First-principles data

Compound & Case & Method & Remark & d$_{min}$(Ga–O) [angstrom] & Longest Ga-O bond distance [angstrom] & Ga–F bond length to the adsorbate [angstrom] \\
\hline
bare amorphous InGaZnO4 & surface Ga atom (bonded to 3 O, and to F of the adsorbate; 1.2 Å below the adsorbate-free surface's top heavy atom) beside intact adsorbed WF6, coverage 0.86 per nm² & r²SCAN+rVV10 & one small patch, and a learned potential made the glass; partly dissociated, with a bond stretched by over 18%; a bond of the surface opens & 1.79 & 1.87 & 1.84 \\